First-principles data

A neutral In atom on Al's site in clean AlN(000-1)-2×2 with Al adatoms (1.00 nm² cell) was studied in r2SCAN+rVV10 (remark: this method missed its lab check), where its segregation energy from the sixth atomic layer to an adatom's place (negative if favourable) equals -1.48 eV, its E(layer 2) − E(layer 6) equals -1.28 eV and its segregation energy from the sixth to the fourth atomic layer, negative if favourable equals -0.04 eV.
Within HSE06-D3(BJ)//r2SCAN+rVV10, a neutral Zn atom on Ga's site in GaN(000-1)-(2×2)-Ga_ad, clean surface (1.05 nm² surface cell) (remark: r2SCAN+rVV10 missed its lab check; may include the trapping of the dopant's carrier; the polar slab has an unscreened field) is found to have a segregation energy from the sixth atomic layer to an adatom's place (negative if favourable) of -2.46 eV, an E(layer 2) − E(layer 6) of -1.49 eV and a segregation energy from the sixth to the fourth atomic layer, negative if favourable of -0.55 eV.
A neutral Mg atom on Ga's site in GaN(000-1)-(2×2)-Ga_ad, clean surface (1.05 nm² surface cell) was studied in HSE06-D3(BJ)//r2SCAN+rVV10 (remark: r2SCAN+rVV10 missed its lab check; its electronic state is in doubt; may include the trapping of the dopant's carrier; the polar slab has an unscreened field), where its segregation energy from the sixth atomic layer to an adatom's place (negative if favourable) equals -2.83 eV, its E(layer 2) − E(layer 6) equals -2.01 eV and its segregation energy from the sixth to the fourth atomic layer, negative if favourable equals -0.66 eV.